{"compound": "4H-SiC", "space_group": "P6_3mc", "system": "Mg–C defect pair (Mg(Si)–C(Si)), both on k sites of Si, spin moment 1 μB in charge state -1 and 0 μB in charge state -2", "method": "DD-r2SCAN", "remark": "such values missed their lab check", "relaxation energy in charge state -1, from the equilibrium geometry of charge state -2 [eV]": 0.43, "Huang-Rhys parameter for charge state -1, from the relaxed geometry of charge state -2": 5.8, "effective phonon energy at charge -1, -1/-2 configuration coordinate [meV]": 67, "relaxation energy in charge state -2, from the equilibrium geometry of charge state -1 [eV]": 0.47, "Huang-Rhys parameter for charge state -2, from the relaxed geometry of charge state -1": 6.0, "effective phonon energy at charge -2, -1/-2 configuration coordinate [meV]": 74}
{"compound": "Ga2O3(010) (β phase, bare surface)", "system": "reaction GaCl3* + THF(g) → GaCl3(THF)* at a top Ga atom (originally bonded to 3 O), A = 1.37 nm² per surface cell", "method": "r2SCAN+rVV10", "remark": "not checked against measurements; a state may be metastable; the surface is metastable, as it has a lower form", "ligand uptake energy (negative = exothermic) [eV]": -0.59}
{"compound": "Ge at the coincidence interface of Mo(110) with Al-terminated α-Al2O3(0001)", "system": "most stable site, one solute atom per 0.77 nm², matched at 11:4 surface cells, rotated by 7.1°, Al2O3 strained by 2.4% and -3.9%", "method": "DFT-r2SCAN", "remark": "an idealized interface, with no sites tried inside the Al2O3", "d_min(Ge-Mo) at the Ge solute [Å]": 2.72, "d_min(Ge-Al) at the Ge solute [Å]": 3.02, "d_min(Ge-O) at the Ge solute [Å]": 3.42, "Bader charge of solute Ge [e]": -0.75, "Voronoi volume of the Ge solute [Å3]": 17.8}
{"compound": "In-Ga-O in the amorphous phase (In:Ga at. ratio 2:1)", "system": "O atom (bonded to 1 In and 2 Ga; 1.99 Å from the defect) at interstitial H (charge +1; as a hydroxyl; nearest metals In at 2.6 Å, In at 2.8 Å, In at 2.8 Å, Ga at 3.3 Å and In at 3.6 Å)", "method": "DFT-r2SCAN", "remark": "not checked against measurements; a learned potential made the glass; without the cell's charged background, about 0.2 eV higher per unit of positive charge; with the core hole its sign may differ", "O 1s binding energy shift in the initial-state approximation, relative to the O mean in the pristine film [eV]": -0.34, "initial-state ΔBE(O 1s) vs. the same atom without the defect [eV]": -0.07}